| Crystal | System | Functional | Remark | Reactive chemisorption energy, gas-phase reference (negative = exothermic) [eV] |
|---|---|---|---|---|
| Si(100)-(2×1) with one OH and one H on each dimer (OH all on the same side of the row) and adsorbed CF | coverage 0.85 per nm², reacted: its C on 2 Si, inserted into a surface bond, and in the surface 1 Si-Si bond opened | HSE06-D3//r2SCAN+rVV10 | not checked against measurements; the surface is metastable, as it has a lower form; other products may be lower | -3.51 |
| CF2 on As-dimer-terminated GaAs(100)-(2×2) with an H coverage of one per dimer | coverage 0.78 per nm², reacted: its C on 2 As, inserted into a surface bond, and in the surface 1 As-As bond opened | r2SCAN+rVV10 | not checked against measurements; other products may be lower | -1.99 |
| SiF4 adsorbed on bare bixbyite Y2O3(111) | coverage 0.52 per nm², reacted: split into SiF3 (on O and Y) and F (on Y), 1 Si-F bond opened | RPBE-D3//r2SCAN+rVV10 | not checked against measurements; other products may be lower | -2.54 |
| Ta(NMe2)5 adsorbed on bare monoclinic HfO2(001) | coverage 0.95 per nm², reacted: split into TaC8H24N4 (on Hf and O) and C2H6N (on Hf), 1 Ta-N bond opened | HSE06-D3//r2SCAN+rVV10 | not checked against measurements; the clean slab may have lower forms; other products may be lower | -3.17 |
| O2 adsorbate on a clean GaP(110) substrate | coverage 0.80 per nm², reacted: split into 2 × O (on Ga and P), 1 O-O bond opened | rev-vdW-DF2//r2SCAN+rVV10 | the same calculation in r2SCAN+rVV10 missed its lab check; other products may be lower | -4.62 |
| EtSH adsorbed on bare α-Al2O3(1-102) | coverage 0.82 per nm², reacted: split into C2H5S (on Al) and H (on O), 1 S-H bond opened | rev-vdW-DF2//r2SCAN+rVV10 | not checked against measurements; other products may be lower | -1.39 |
| EtSH adsorbed on bare 4H-SiC(11-20) | coverage 0.93 per nm², reacted: split into C2H5S (on Si) and H (on C), 1 S-H bond opened | HSE06-D3//r2SCAN+rVV10 | the same calculation in r2SCAN+rVV10 missed its lab check; other products may be lower | -3.36 |
| CF2 adsorbed on OH-terminated amorphous Ta2O5 (4.7 OH nm⁻²) | coverage 0.79 per nm², reacted: CHF2 (with H from the surface, on O) | HSE06-D3//r2SCAN+rVV10 | not checked against measurements; one small patch, and a learned potential made the glass; the surface is metastable, as it has a lower form; other products may be lower | -3.44 |
| InMe3 adsorbed on GaN(10-10), with one F on each top Ga and one H on each top N | coverage 1.01 per nm², reacted: split into InC2H6F (with F from the surface, on F) and CH3 (on Ga), 1 In-C bond opened | RPBE-D3//r2SCAN+rVV10 | not checked against measurements; other products may be lower | -1.49 |
| Si2Cl6 precursor or reactant on an unpassivated β-Si3N4(0001) surface | coverage 0.67 per nm², reacted: split into Si2Cl4 (on N and Si) and 2 × Cl (on Si), 3 Si-Cl bonds opened and 1 Si-Cl bond formed | rev-vdW-DF2//r2SCAN+rVV10 | not checked against measurements; the surface is metastable, as it has a lower form; other products may be lower | -6.76 |